First-principles data

With Boltzmann equation in the hybrid HSE06, we obtain for FeCrO3 (R32) (remark: without scattering by spins) a κL anisotropy (max/min) at 300 K from the HSE06 phonon BTE of 1.04, a lattice contribution to the thermal conductivity at 300 K, minimized over direction (Boltzmann equation, HSE06 hybrid functional) of 17.45 W/mK and an orientation-averaged phonon thermal conductivity at 300 K calculated with the HSE06 hybrid functional of 17.7 W/mK.
Calculations on BeB2CN4 (P-6) with Boltzmann equation in the hybrid HSE06+D3 (remark: relaxed again to a c axis 20% shorter than its try's) yield a κL anisotropy (max/min) at 300 K from the HSE06 phonon BTE of 86.58, a mean ratio of phonon linewidth to phonon frequency at 300 K from the Boltzmann equation with HSE06 force constants of 0.58 %, a lattice contribution to the thermal conductivity at 300 K, minimized over direction (Boltzmann equation, HSE06 hybrid functional) of 2.00 W/mK and an orientation-averaged phonon thermal conductivity at 300 K calculated with the HSE06 hybrid functional of 116.3 W/mK.